DFT results

When a sheet of Cd2I2BrCl is calculated with r²SCAN (remark: doubtful: the cell and its end members may not have kept one structure), the mixing enthalpy ΔH_mix with respect to Cd2I3Cl and Cd2Br3Cl in the same 2D structure is 0.380 meV atom⁻¹.